Computed values

One impact of a neutral 25 eV Ar atom on fluorinated monoclinic HfO$_2$($\bar{1}$11) surface with 18.3 F atoms per nm² (θ = 30°, impact parameters 1.02 Å to F at 1.2 Å above the top and 1.97 Å to F at 1.0 Å above the top, T = 0 K, depth z positive into the slab from the highest host atom, z < 0 above it) was studied in r2SCAN molecular dynamics (remark: one trajectory, not a mean), where its depth of the projectile at t = 1.2 fs equals -4.77 angstrom, its depth of the projectile at t = 7.1 fs equals -4.20 angstrom, its depth of the projectile at t = 13 fs equals -3.64 angstrom, its depth of the projectile at t = 18.9 fs equals -3.09 angstrom, its depth of the projectile at t = 25 fs equals -2.57 angstrom and its depth of the projectile at t = 27.5 fs equals -2.38 angstrom.

One impact of a neutral 25 eV Ar atom on monolayer of WS2 (incident along the normal, aimed at a point 0.1 Å from the highest W atom, on a line that passes 1.77 Å from S at the top and 1.80 Å from S at the top, slab at 0 K, depths below the host's highest atom, negative above it) was studied in r2SCAN molecular dynamics (remark: one trajectory, not a mean), where its depth of the projectile at t = 48.3 fs equals -0.38 angstrom, its depth of the projectile at t = 63.7 fs equals -1.04 angstrom, its depth of the projectile at t = 76.7 fs equals -1.70 angstrom, its depth of the projectile at t = 88.8 fs equals -2.35 angstrom, its depth of the projectile at t = 100.4 fs equals -3.00 angstrom and its depth of the projectile at t = 111.8 fs equals -3.65 angstrom.